{"formula": "trigonal Pr2O3(01-11)/TaON(100) interface", "xc": "r2SCAN+rVV10", "ideal work of separation (W_sep) [J m⁻²]": 1.91, "shortest film–substrate distance [Å]": 1.85, "interface dipole [eV]": -1.89}
{"formula": "MgS/InP heterostructure on In0.75Ga0.25P(110)", "xc": "HSE06 with spin–orbit coupling", "valence band offset of MgS with respect to InP [eV]": -2.08, "computed bandgap of MgS [eV]": 4.26, "computed bandgap of InP [eV]": 1.43}